Crystal & Symmetry & Theory & Result \\
\hline
Cu$_{4}$Zn$_{4}$Zr & No. 139 & r²SCAN & imaginary part of the interband dielectric function at 3 eV 13; imaginary part of the interband dielectric function at 5 eV 8.1 \\
Pa$_{3}$Pd$_{2}$Si$_{4}$ & No. 12 & r²SCAN & imaginary part of the interband dielectric function at 0.5 eV 70; imaginary part of the interband dielectric function at 0.75 eV 39; imaginary part of the interband dielectric function at 1 eV 34; imaginary part of the interband dielectric function at 1.25 eV 28; imaginary part of the interband dielectric function at 1.5 eV 25; imaginary part of the interband dielectric function at 2 eV 22 \\
MgScY & No. 63 & r²SCAN & imaginary part of the interband dielectric function at 3 eV 8.0; imaginary part of the interband dielectric function at 5 eV 4.0 \\
Al$_{2}$AuNi$_{3}$Zr$_{2}$ & No. 156 & r²SCAN & imaginary part of the interband dielectric function at 0.5 eV 23; imaginary part of the interband dielectric function at 0.75 eV 36; imaginary part of the interband dielectric function at 1 eV 30; imaginary part of the interband dielectric function at 1.25 eV 18; imaginary part of the interband dielectric function at 1.5 eV 14; imaginary part of the interband dielectric function at 2 eV 15 \\